Simulation summary

Formula	Case	Functional	Remark	Result
MoOBr(ads) on Mo3Si(110) with Si termination and a precoverage of 17.7 Si/nm²	slab cell with a surface area of 1.35 nm²	rev-vdW-DF2	the surface itself rearranges; the search may have missed a lower arrangement of the layer	shortest bond from adsorbate Mo to surface Si 2.43 Å; shortest bond from adsorbate O to surface Si 1.65 Å; Mo-Br bond length within the adsorbate 2.48 Å; Mo-O bond length within the adsorbate 1.97 Å
Mo(CH3C(CH2)(CH3)N)((CH3)3CN) adsorbed on Si-terminated Mo5Si3(110)	-	rev-vdW-DF2	-	shortest bond from adsorbate Mo to surface Si 2.34 Å; shortest bond from adsorbate Mo to surface Mo 2.74 Å; shortest bond from adsorbate C to surface Si 1.92 Å; shortest bond from adsorbate N to surface Si 1.78 Å; shortest bond from adsorbate N to surface Mo 2.13 Å; longest C-C bond length within the adsorbate 1.54 Å